Crystal  Symmetry  System  Theory  CBM depth below vacuum [eV]
Be2CaN2(100) surface  I4/mcm  11.1-Å-thick slab  DFT (LDA)  3.3